gaseous AlOI⁻, doublet, anion of: iodooxoaluminium / ωB97X-D3(BJ) / charge on the Al atom from Hirshfeld population analysis (HPA) 0.09 e / charge on the O atom from Hirshfeld population analysis (HPA) -0.70 e / charge on the I atom from Hirshfeld population analysis (HPA) -0.39 e / integrated spin density on the Al atom (Hirshfeld partitioning) 0.68 / integrated spin density on the O atom (Hirshfeld partitioning) 0.16 / integrated spin density on the I atom (Hirshfeld partitioning) 0.17
polar o-Hf₀.₅Zr₀.₅O₂ (Pca2_1) with a cation sublattice that is 12.5% V and 3.12% vacant, the vacancies compensating the V, σ = 0, Zr₁₄Hf₁₃V₄O₆₄ SQS (one configuration), monodomain, direction 1 = longest axis, direction 3 = +P defined from the fluorite structure / DFT-LDA (remark: not checked against measurements) / second-order elastic constant C11 270 GPa / second-order elastic constant C22 304 GPa / second-order elastic constant C33 322 GPa / second-order elastic constant C23 104 GPa / second-order elastic constant C13 84 GPa / second-order elastic constant C12 100 GPa
gas-phase dissociation InMeF → InF + CH3 / PBE0-D3(BJ)//ωB97X-D3(BJ) (remark: not checked against measurements) / dissociation energy at 0 K 0.54 eV
the gas-phase reaction [ZnH(OMe)]2 → 2 ZnH(OMe) / a collision-limit estimate on CCSD(T)//PBE0-D3(BJ) (remark: not checked against measurements) / upper bound on log10(k∞/s⁻¹) at 200 °C -3.1 / upper bound on log10(k∞/s⁻¹) at 300 °C 0.5 / upper bound on log10(k∞/s⁻¹) at 400 °C 3.0